{"formula": "paolovite (Pd₂Sn)", "case": "bismuth incorporated on the tin sublattice, 1 in 8", "xc": "LDA", "remark": "doubtful: it includes the strain energy of another functional's geometry", "substitution energy E_sub [eV]": 1.31}
{"formula": "MgCdZn₂O₄", "sg": "P-42m", "case": "aluminum incorporated on the magnesium sublattice, 1 in 4", "xc": "HSE06", "remark": "doubtful", "substitution energy E_sub [eV]": -0.56}
{"formula": "RbCuO₂", "sg": "C2/c", "case": "cesium incorporated on the rubidium sublattice, 1 in 8", "xc": "SevenNet-l3i5 (machine-learned potential)", "substitution energy E_sub [eV]": 0.03}
{"formula": "BaH₅O₃Br", "sg": "P4/nmm", "case": "chlorine incorporated on the oxygen sublattice (1-fold site), 1 in 12", "xc": "HSE06+D3(BJ)", "remark": "doubtful: it includes the strain energy of another functional's geometry", "substitution energy E_sub [eV]": 3.66}
{"formula": "GdAgSi", "sg": "P-62m", "case": "hafnium incorporated on the gadolinium sublattice, 1 in 9", "xc": "PBEsol", "substitution energy E_sub [eV]": 0.75}
{"formula": "Fr₂NaFeCl₆", "sg": "Fm-3m", "case": "magnesium incorporated on the iron sublattice, 1 in 4", "xc": "PBEsol", "substitution energy E_sub [eV]": -2.30}
{"formula": "BaRh₃Ge₂", "sg": "P6/mmm", "case": "arsenic incorporated on the germanium sublattice, 1 in 12", "xc": "PBEsol", "substitution energy E_sub [eV]": -0.04}
{"formula": "Ba₃In₂P₄", "sg": "C2/c", "case": "cadmium incorporated on the indium sublattice, 1 in 8", "xc": "r2SCAN", "substitution energy E_sub [eV]": 1.08}
{"formula": "HfZrSn", "sg": "P31m", "case": "Ti substituting for Hf, 1 in 9", "xc": "r²SCAN+D3(BJ)+SOC", "remark": "doubtful: it includes the strain energy of another functional's geometry", "substitution energy E_sub [eV]": -0.01}
{"formula": "hcp iron", "case": "scandium on a lattice site, 1 in 36", "xc": "PBEsol", "remark": "doubtful: it relaxed to a cell whose proportions differ from the given one's by over 8%", "substitution energy E_sub [eV]": 1.37}
{"formula": "Ba₂CdPoO₆", "sg": "Fm-3m", "case": "chlorine incorporated on the oxygen sublattice, 1 in 24", "xc": "PBEsol", "remark": "doubtful", "substitution energy E_sub [eV]": 1.20}
{"formula": "Ba₂LaTi₃O₉", "sg": "P2/m", "case": "niobium incorporated on the titanium sublattice (site 2 of 2), 1 in 6", "xc": "PBEsol", "substitution energy E_sub [eV]": 1.61}
{"formula": "clinoenstatite-type magnesium metagermanate", "case": "platinum incorporated on the magnesium sublattice (site 1 of 2), 1 in 8", "xc": "r²SCAN+rVV10", "substitution energy E_sub [eV]": 8.03}
{"formula": "1T-platinum ditelluride", "case": "phosphorus incorporated on the platinum sublattice, 1 in 9", "xc": "HSE06", "remark": "doubtful", "substitution energy E_sub [eV]": 2.11}
{"formula": "Ga₂AlN₃", "sg": "Cc", "case": "phosphorus incorporated on the nitrogen sublattice (site 2 of 3), 1 in 24", "xc": "r2SCAN", "substitution energy E_sub [eV]": 2.92}
{"formula": "nickel tantalate", "sg": "P4₂/mnm", "case": "calcium incorporated on the tantalum sublattice, 1 in 8", "xc": "r2SCAN", "remark": "doubtful", "substitution energy E_sub [eV]": 5.98}
{"formula": "VNiSi", "sg": "P3m1", "case": "germanium incorporated on the silicon sublattice (next to 4 Ni), 1 in 12", "xc": "PET-OMat-S (machine-learned potential)", "substitution energy E_sub [eV]": 0.45}
{"formula": "Hf₂TaS₅Te", "sg": "P3m1", "case": "phosphorus incorporated on the sulfur sublattice (site 4 of 5), 1 in 20", "xc": "r²SCAN+D3(BJ)", "substitution energy E_sub [eV]": 2.68}
{"formula": "chalcopyrite zinc tin arsenide", "sg": "I-42d", "case": "silver incorporated on the zinc sublattice, 1 in 8", "xc": "PBEsol", "substitution energy E_sub [eV]": 1.09}
{"formula": "CdZnSiO4", "sg": "Cm", "case": "Sb substituting for Zn (3-fold site), 1 in 4", "xc": "HSE06", "substitution energy E_sub [eV]": 2.40}
{"formula": "TaIr", "sg": "Pmma", "case": "lead incorporated on the iridium sublattice (site 2 of 2), 1 in 12", "xc": "r²SCAN+SOC", "remark": "doubtful: it includes the strain energy of another functional's geometry", "substitution energy E_sub [eV]": 3.11}
{"formula": "chalcopyrite CuBSe2", "sg": "I-42d", "case": "Ga substituting for B, 1 in 8", "xc": "PBEsol", "substitution energy E_sub [eV]": -0.89}
{"formula": "In₆Se₃S₅", "sg": "R3m", "case": "lead incorporated on the indium sublattice (next to 4 S), 1 in 12", "xc": "r²SCAN+SOC", "remark": "doubtful: it includes the strain energy of another functional's geometry", "substitution energy E_sub [eV]": -0.04}
{"formula": "Cu₂MnSiSe₄", "sg": "I-42m", "case": "antimony incorporated on the silicon sublattice, 1 in 4", "xc": "PBEsol", "substitution energy E_sub [eV]": 1.24}